[DFT-PBEsol] Sr₅Mg₄Zn (101) in P4/mmm, #123, slab thickness = 4.0 Å: surface energy = 0.63 J/m²